Compound	Symmetry	System	Method	Remark	Lowest optical phonon at the zone centre (negative if imaginary) [cm⁻¹]
ordered Ca2NCl0.5I0.5	R-3m	biaxial ε_∥ = +1.2%, (11-20) plane	HSE06 hybrid DFT	-	57.99
Mg2CuAlSe4	I-42m	+3% biaxial (100) strain at constant perpendicular cell length	HSE06 hybrid DFT	-	68.61
NiPdIn4	P4/mmm	-	GGA-PBEsol	-	81.82
Ba2Mg3In	R-3m	with the lattice vectors of Ba2Mg3Al	SevenNet-0 (machine-learned potential)	-	48.84
VMoNbS6	Cm	-	rVV10	-	114.4
PbSc2S4	R-3m	-	rVV10	-	60.11
TaNbPd2	P4mm	-	HSE06 hybrid DFT	-	137.6
SrPdGe3	I4mm	5 GPa	r2SCAN meta-GGA	-	98.96
ZrNbRe2	P4/mmm	-	PET-OMAD-S (machine-learned potential)	-	121.2
HfTiAl2	P4/mmm	-	GGA-PBEsol	-	210.4
ordered Al0.6Ga0.4Sb0.4As0.6	Cm	biaxial ε_∥ = -0.5%, (001) plane	r2SCAN meta-GGA	-	56.32
Ni2AuCu	P4/mmm	-	HSE06 hybrid DFT	doubtful	119.0